- VW3 [No. 71]: HSEsol+SOC near-Fermi-level density of states (DOS, window half-width ≈ 0.2 eV) 0.285 states/eV per atom, mean Fermi speed 8.122 10⁵ m/s
- RuCu8 [I4/mmm]: PBEsol near-Fermi-level density of states (DOS, window half-width ≈ 0.2 eV) 0.684 states/eV per atom, Voigt–Reuss–Hill shear modulus 54.41 GPa, aggregate Young's modulus Y (VRH) 148.4 GPa, elastic modulus C11 285.7 GPa, elastic modulus C12 96.96 GPa, elastic modulus C13 165.6 GPa